First-principles data

* gaseous [Pb(NH2)2]2: PBE0-D3(BJ) d_min(Pb-N), central atom to ligand 2.174 Å, largest Pb-N separation between central Pb and a ligand N 2.347 Å, IAO atomic charge at the Pb center 0.72 e, atoms-in-molecules (AIM) charge of the central Pb atom 1.05 e, separation of the two central atoms 3.641 Å